α-cristobalite SiO2(101) with 2.4 OSiMe3 and 2.4 OH per nm², N atom (in a molecule with no bond to the surface; bonded to 3 H; accepting an H bond from O, donating an H bond to O) of intact adsorbed NH3, coverage 0.61 per nm²
functional: r²SCAN ΔSCF on r²SCAN+rVV10 geometries
remark: its lab check passed, but had no case like this; one of several forms of this termination
N 1s BE (vs. E_vac of the adsorbate-free surface, one-point calibration to experiment): 404.46 eV

the reaction Ru(acac)2(CO)2* + O* → Ru(CH3C(O)CHC(CH2)O)(acac)(CO)2* + OH* on Ru(10-15) precovered with 5.9 O per nm², 1.69 nm² cell, acac: acetylacetonate
functional: RPBE//rev-vdW-DF2
remark: the layer rearranges into a higher form than its reference, and a lower one may exist; the search may have missed a lower arrangement of the layer
E_TS − E_IS, with the reactants adsorbed separately as the initial state: 1.53 eV